Simulation summary

- layered LiMoO<sub>2</sub> in R-3m, rhombohedral: DFT-PBEsol volume 8.8 Å³ per atom